At the HSE06 level, the (100) surface plane of Hg5Se4Te (I-4m2, #119) (slab thickness = 8.8 Å) shows an E_vac − E_CBM of 4.4 eV.
Measurements on CoI2 (P-3m1) find a formation enthalpy of -88.7 kJ/mol (298 K). At the MACE-MPA-0 (machine-learned potential) level, cobalt iodide (CoI2) (P-3m1, #164) (remark: doubtful: it includes the strain energy of another functional's geometry) shows a formation energy of -0.1 eV atom⁻¹.
According to rev-vdW-DF2, a free-standing 2D crystal of H2FeO2 (P-3m1, #164) (1L) (remark: doubtful) has an energy of cleavage of 0.5 J/m².
At the HSE06 level, rubidium scandium indium fluoride (Rb2ScInF6) (Fm-3m, #225) shows a calculated bandgap of 4.9 eV.